Compound & System & Theory & Remark & E$_{ad}$ (negative = bound) [eV] \\
\hline
SiH3N(CH3)2 adsorbed on Ru/Si-terminated CsCl-type RuSi(110) precovered with 7.2 Cl per nm² & 0.97 nm² cell & RPBE//rev-vdW-DF2 & the same calculation in rev-vdW-DF2 missed its lab check on clean surfaces; the surface itself rearranges; the layer rearranges into a higher form than its reference, and a lower one may exist & 0.27 \\
WOF$_3$ adsorbed on the O-precovered (12.9 nm⁻²), Si-terminated (112) surface of tetragonal WSi$_2$ & slab area 1.24 × 10⁻¹⁴ cm² per cell & rev-vdW-DF2 & this method missed its lab check on clean surfaces; the surface itself rearranges; the layer rearranges into a higher form than its reference, and a lower one may exist; may include a further rebuilding of the surface & -1.97 \\